{"formula": "OsSi", "sg": "Pm-3m, #221", "case": "freestanding NW (wire axis ∥ [100], D = 0.47 nm), 4 atoms per unit cell, composition Os2Si2, T = 300 K, transport along the wire axis", "xc": "DFT (r2SCAN)", "remark": "not checked against measurements; magnetic here, unlike the bulk, perhaps spuriously; another spin state competes", "ballistic-limit conductance (chemical potential shift Δμ = -0.2 eV) [G₀]": 3.53, "ballistic-limit conductance (chemical potential shift Δμ = -0.1 eV) [G₀]": 3.57, "ballistic-limit conductance (chemical potential shift Δμ = +0.1 eV) [G₀]": 3.01, "ballistic-limit conductance (chemical potential shift Δμ = +0.2 eV) [G₀]": 3.65}